Computed values

SrMgPd2 (R-3m), (11-20) surface, 13.5 Å film / r²SCAN / surface energy σ: 0.93 J m⁻²
Al4P3As (Amm2) / r²SCAN / cell parameter a: 3.905 Å / unit cell dimension b: 15.62 Å / c: 11.04 Å